Calculated properties

1. C54-titanium disilicide, +2.4% uniaxial strain along [001]: PBEsol electron-phonon resistivity at 300 K 12 μΩ·cm; vs experiment: unstrained TiSi2 (C54, Fddd): resistivity = 15 μΩ cm (approximate)
2. hexagonal Zr3PtPd2Al3 in P-62m: PBEsol electron-phonon resistivity at 300 K 98 μΩ·cm
3. rhombohedral BaSrAuGe in R3m, on the lattice of BaSrCuGe: PBEsol electron-phonon resistivity at 300 K 75 μΩ·cm
4. tetragonal YCu4Al2 in I4/mmm: PBEsol electron-phonon resistivity at 300 K 15 μΩ·cm
5. orthorhombic Nb2NiSi2 in Immm: r2SCAN electron-phonon resistivity at 300 K 25 μΩ·cm
6. tetragonal BaPdInSn2 in I4mm: r2SCAN electron-phonon resistivity at 300 K 24 μΩ·cm
7. Pt3Cd in Pm-3m, on the lattice of Pt3In: PBEsol electron-phonon resistivity at 300 K 12 μΩ·cm
8. orthorhombic GaAlNAs in P222_1, -1% biaxial strain in the (010) plane: r2SCAN (remark: doubtful) electron-phonon resistivity at 300 K 72 μΩ·cm
9. orthorhombic Zr2N in Pnnm: PBEsol electron-phonon resistivity at 300 K 23 μΩ·cm
10. YTiRuAg in P4mm: r2SCAN electron-phonon resistivity at 300 K 43 μΩ·cm
11. TiNbIr6 in P4/mmm: PBEsol electron-phonon resistivity at 300 K 10 μΩ·cm
12. tetragonal Y2GaSi2 in P4/mbm: PBEsol electron-phonon resistivity at 300 K 28 μΩ·cm
13. Cr3Si-type Mo3Al: r2SCAN electron-phonon resistivity at 300 K 22 μΩ·cm; vs experiment: resistivity = 45.9 μΩ cm (293 K)
14. infinite-layer SrCuO2: PBEsol electron-phonon resistivity at 300 K 10 μΩ·cm
15. hexagonal LuAgSn in P6_3mc, on the lattice of ScAgSn: PBEsol electron-phonon resistivity at 300 K 19 μΩ·cm
16. hexagonal ordered Hf0.5Zr0.5As0.5P0.5 in P-6m2: PBEsol electron-phonon resistivity at 300 K 23 μΩ·cm